Within PET-OMat-S (machine-learned potential), Rb4STe (R-3m) is found to have a shear modulus (VRH average) of 5.96 GPa, an E<sub>Hill</sub> of 15.53 GPa, an elastic tensor component C<sub>11</sub> of 19.88 GPa, an elastic tensor component C<sub>12</sub> of 9.27 GPa, an elastic tensor component C<sub>13</sub> of 9.98 GPa and an elastic tensor component C<sub>33</sub> of 20.85 GPa.

Within PET-OMAD-S (machine-learned potential), LaPd2Sb (R-3m) is found to have a shear modulus (VRH average) of 27.52 GPa, an E<sub>Hill</sub> of 74.83 GPa, an elastic tensor component C<sub>11</sub> of 150.2 GPa, an elastic tensor component C<sub>12</sub> of 76.41 GPa, an elastic tensor component C<sub>13</sub> of 64.29 GPa and an elastic tensor component C<sub>33</sub> of 105.5 GPa.

Within PET-OMAD-S (machine-learned potential), BeCsSb (P-6m2, #187) is found to have a shear modulus (VRH average) of 21.84 GPa, an E<sub>Hill</sub> of 52.68 GPa, an elastic tensor component C<sub>11</sub> of 79.96 GPa, an elastic tensor component C<sub>12</sub> of 17.84 GPa, an elastic tensor component C<sub>13</sub> of 8.24 GPa and an elastic tensor component C<sub>33</sub> of 49.86 GPa.

Within SevenNet-0 (machine-learned potential), CoRuSi<sub>3</sub>V (R3m, #160) is found to have a shear modulus (VRH average) of 10.35 GPa, an E<sub>Hill</sub> of 30.49 GPa, an elastic tensor component C<sub>11</sub> of 189.5 GPa, an elastic tensor component C<sub>12</sub> of 173.3 GPa, an elastic tensor component C<sub>13</sub> of 182.1 GPa and an elastic tensor component C<sub>33</sub> of 217.1 GPa.

Within PBEsol, Cd4AsP7 (P2) is found to have a shear modulus (VRH average) of 26.72 GPa, an E<sub>Hill</sub> of 68.60 GPa, a highest zone-center phonon frequency of the computed cell of 442.5 cm-1, a ΔE<sub>mix</sub> vs. I4122 CdAs<sub>2</sub> and I4122 CdP<sub>2</sub> of 6.730 meV/atom, a Poisson's ratio (Voigt–Reuss–Hill average) of 0.284 and a polycrystalline longitudinal elastic wave velocity v<sub>l</sub> of 4.362 km s⁻¹.

Within PET-MAD-S 1.6 (machine-learned potential), Cu<sub>2</sub>Na (Fd-3m, #227) is found to have a shear modulus (VRH average) of 35.56 GPa, an E<sub>Hill</sub> of 90.39 GPa, an elastic tensor component C<sub>11</sub> of 107.3 GPa, an elastic tensor component C<sub>12</sub> of 44.90 GPa, an elastic tensor component C<sub>44</sub> of 38.80 GPa and a Poisson's ratio (Voigt–Reuss–Hill average) of 0.271.

chalcopyrite magnesium germanium phosphide was studied in r2SCAN, where its shear modulus (VRH average) equals 35.73 GPa, its E<sub>Hill</sub> equals 92.04 GPa, its elastic tensor component C<sub>11</sub> equals 113.8 GPa, its elastic tensor component C<sub>12</sub> equals 51.46 GPa, its elastic tensor component C<sub>13</sub> equals 59.01 GPa and its elastic tensor component C<sub>33</sub> equals 88.02 GPa.

Ag3Cu (I4/mmm) was studied in PET-OMat-S (machine-learned potential), where its shear modulus (VRH average) equals 18.31 GPa, its E<sub>Hill</sub> equals 51.63 GPa, its elastic tensor component C<sub>11</sub> equals 103.2 GPa, its elastic tensor component C<sub>12</sub> equals 96.34 GPa, its elastic tensor component C<sub>13</sub> equals 87.13 GPa and its elastic tensor component C<sub>33</sub> equals 112.0 GPa.

Within PET-OMat-S (machine-learned potential), CuMgRhY (F-43m, #216) is found to have a shear modulus (VRH average) of 21.89 GPa, an E<sub>Hill</sub> of 60.63 GPa, an elastic tensor component C<sub>11</sub> of 112.0 GPa, an elastic tensor component C<sub>12</sub> of 75.58 GPa, an elastic tensor component C<sub>44</sub> of 24.74 GPa and a Poisson's ratio (Voigt–Reuss–Hill average) of 0.385.

Within MACE-MPA-0+D3(BJ) (machine-learned potential), SrAl2Te2Se2 (Pnc2) is found to have a shear modulus (VRH average) of 18.67 GPa, an E<sub>Hill</sub> of 46.40 GPa, a highest zone-center phonon frequency of the computed cell of 385.0 cm-1, a ΔE<sub>mix</sub> vs. P4/nbm SrAl<sub>2</sub>Te<sub>4</sub> and P4/nbm SrAl<sub>2</sub>Se<sub>4</sub> of 20.95 meV/atom, a Poisson's ratio (Voigt–Reuss–Hill average) of 0.243 and a polycrystalline longitudinal elastic wave velocity v<sub>l</sub> of 3.503 km s⁻¹.

Ge<sub>2</sub>Ni<sub>3</sub>Pt (P4mm, #99) was studied in PET-OMat-S (machine-learned potential), where its shear modulus (VRH average) equals 24.77 GPa, its E<sub>Hill</sub> equals 70.94 GPa, its elastic tensor component C<sub>11</sub> equals 196.3 GPa, its elastic tensor component C<sub>12</sub> equals 166.2 GPa, its elastic tensor component C<sub>13</sub> equals 138.0 GPa and its elastic tensor component C<sub>33</sub> equals 291.3 GPa.

Within r2SCAN, O<sub>4</sub>PbSi (C222<sub>1</sub>, #20) is found to have a shear modulus (VRH average) of 12.74 GPa, an E<sub>Hill</sub> of 31.15 GPa, a highest zone-center phonon frequency of the computed cell of 1001 cm-1, a Poisson's ratio (Voigt–Reuss–Hill average) of 0.223, a polycrystalline longitudinal elastic wave velocity v<sub>l</sub> of 2.525 km s⁻¹ and a polycrystalline transverse sound velocity of 1.507 km s⁻¹.

AsIn<sub>3</sub>P<sub>2</sub> (Imm2, #44) was studied in PET-OMAD-S (machine-learned potential), where its shear modulus (VRH average) equals 29.38 GPa, its E<sub>Hill</sub> equals 75.96 GPa, its Poisson's ratio (Voigt–Reuss–Hill average) equals 0.293, its Vickers hardness (empirical model) equals 4.437 GPa, its polycrystalline longitudinal elastic wave velocity v<sub>l</sub> equals 4.448 km s⁻¹ and its polycrystalline transverse sound velocity equals 2.409 km s⁻¹.

Within PET-OMat-S (machine-learned potential), HgIn<sub>4</sub>Sb<sub>4</sub>Se (R3m, #160) is found to have a shear modulus (VRH average) of 16.42 GPa, an E<sub>Hill</sub> of 43.21 GPa, an elastic tensor component C<sub>11</sub> of 64.99 GPa, an elastic tensor component C<sub>12</sub> of 28.08 GPa, an elastic tensor component C<sub>13</sub> of 23.58 GPa and an elastic tensor component C<sub>33</sub> of 72.07 GPa.

Within PET-OMat-S (machine-learned potential), Ni<sub>5</sub>V (Cmmm, #65) is found to have a shear modulus (VRH average) of 94.77 GPa, an E<sub>Hill</sub> of 245.7 GPa, a Poisson's ratio (Voigt–Reuss–Hill average) of 0.296, a polycrystalline longitudinal elastic wave velocity v<sub>l</sub> of 6.152 km s⁻¹, a polycrystalline transverse sound velocity of 3.310 km s⁻¹ and a Debye temperature derived from elastic moduli of 494.4 K.

Within PET-MAD-S 1.6 (machine-learned potential), AgCuHfMgTe<sub>4</sub> (I-4, #82) is found to have a shear modulus (VRH average) of 9.86 GPa, an E<sub>Hill</sub> of 27.58 GPa, a highest zone-center phonon frequency of the computed cell of 238.4 cm-1, a ΔE<sub>mix</sub> vs. I-42m MgCu<sub>2</sub>HfTe<sub>4</sub> and I-42m MgAg<sub>2</sub>HfTe<sub>4</sub> of -2.621 meV/atom, a Poisson's ratio (Voigt–Reuss–Hill average) of 0.398 and a polycrystalline longitudinal elastic wave velocity v<sub>l</sub> of 3.167 km s⁻¹.

GeIrRu (P-62m, #189) was studied in SevenNet-l3i5 (machine-learned potential) (remark: doubtful: the cell is unstable against strain in DFT), where its shear modulus (VRH average) equals 44.07 GPa, its E<sub>Hill</sub> equals 124.3 GPa, its elastic tensor component C<sub>11</sub> equals 287.4 GPa, its elastic tensor component C<sub>12</sub> equals 214.3 GPa, its elastic tensor component C<sub>13</sub> equals 204.1 GPa and its elastic tensor component C<sub>33</sub> equals 261.6 GPa.

Within MACE-MPA-0 (machine-learned potential), BaSr3Ni4Si4 (I4mm) is found to have a shear modulus (VRH average) of 21.56 GPa, an E<sub>Hill</sub> of 54.30 GPa, a highest zone-center phonon frequency of the computed cell of 297.0 cm-1, a ΔE<sub>mix</sub> vs. P4/nmm BaNiSi and P4/nmm SrNiSi of 5.820 meV/atom, a Poisson's ratio (Voigt–Reuss–Hill average) of 0.259 and a polycrystalline longitudinal elastic wave velocity v<sub>l</sub> of 3.889 km s⁻¹.

LaScZn<sub>2</sub> (Fm-3m, #225) was studied in PET-OMAD-S (machine-learned potential), where its shear modulus (VRH average) equals 19.68 GPa, its E<sub>Hill</sub> equals 53.26 GPa, its elastic tensor component C<sub>11</sub> equals 72.55 GPa, its elastic tensor component C<sub>12</sub> equals 54.66 GPa, its elastic tensor component C<sub>44</sub> equals 33.10 GPa and its Poisson's ratio (Voigt–Reuss–Hill average) equals 0.354.

LaPd<sub>2</sub>Sn (R-3m, #166) was studied in PET-OMat-S (machine-learned potential), where its shear modulus (VRH average) equals 28.61 GPa, its E<sub>Hill</sub> equals 76.53 GPa, its elastic tensor component C<sub>11</sub> equals 138.2 GPa, its elastic tensor component C<sub>12</sub> equals 65.75 GPa, its elastic tensor component C<sub>13</sub> equals 51.48 GPa and its elastic tensor component C<sub>33</sub> equals 104.1 GPa.

Within PBEsol, Au<sub>2</sub>KNaTe<sub>2</sub> (P-3m1, #164) is found to have a shear modulus (VRH average) of 15.71 GPa, an E<sub>Hill</sub> of 40.78 GPa, an elastic tensor component C<sub>11</sub> of 103.2 GPa, an elastic tensor component C<sub>12</sub> of 57.09 GPa, an elastic tensor component C<sub>13</sub> of 11.31 GPa and an elastic tensor component C<sub>33</sub> of 26.22 GPa.

Within PET-OMat-S (machine-learned potential), BaCaCu<sub>2</sub>P<sub>2</sub> (P-3m1, #164) is found to have a shear modulus (VRH average) of 44.16 GPa, an E<sub>Hill</sub> of 107.9 GPa, an elastic tensor component C<sub>11</sub> of 144.7 GPa, an elastic tensor component C<sub>12</sub> of 28.40 GPa, an elastic tensor component C<sub>13</sub> of 36.89 GPa and an elastic tensor component C<sub>33</sub> of 95.16 GPa.

Within PBEsol, AgCd<sub>2</sub>GaS<sub>2</sub>Se<sub>2</sub> (Fmm2, #42) is found to have a shear modulus (VRH average) of 17.99 GPa, an E<sub>Hill</sub> of 49.09 GPa, a highest zone-center phonon frequency of the computed cell of 317.6 cm-1, a ΔE<sub>mix</sub> vs. I-42m AgCd<sub>2</sub>GaS<sub>4</sub> and I-42m AgCd<sub>2</sub>GaSe<sub>4</sub> of 5.463 meV/atom, a Poisson's ratio (Voigt–Reuss–Hill average) of 0.364 and a polycrystalline longitudinal elastic wave velocity v<sub>l</sub> of 3.984 km s⁻¹.

TiV5Sn2 (P-4m2) was studied in PET-OMat-S (machine-learned potential), where its shear modulus (VRH average) equals 26.78 GPa, its E<sub>Hill</sub> equals 75.22 GPa, its elastic tensor component C<sub>11</sub> equals 179.8 GPa, its elastic tensor component C<sub>12</sub> equals 88.37 GPa, its elastic tensor component C<sub>13</sub> equals 112.9 GPa and its elastic tensor component C<sub>33</sub> equals 200.1 GPa.